Simulation summary

- Cu3AsS4 (No. 121), -1.2% biaxial strain in the (100) plane: r2SCAN lattice parameter c 10.35 Å, density ρ 4.561 g/cm3, nearest-neighbor distance averaged over all atoms 2.258 Å, shortest S–neighbor distance in the first coordination shell 2.249 Å, maximum first-shell S–neighbour separation r_max 2.294 Å, perpendicular strain ε⊥ along the (100) normal 1.441 % [measured: unstrained Cu3AsS4 (luzonite, I-42m): a = 5.289, c = 10.44 Å, density 4.4 g/cm³ (specific gravity of mineral)]
- CsRbLi2Te2 (No. 99): r2SCAN Debye temperature (elastic) 158.0 K